Simulation summary

formula & space group & method & remark & formation energy from the elements [eV per atom] \\
\hline
IrPtNi2Ge2 & P4mm & MS-B86bl & doubtful: it includes the strain energy of another functional's geometry & -0.30 \\
orthorhombic MgGaNiRu & Pmmm & DFT-HSE06 & - & -0.38 \\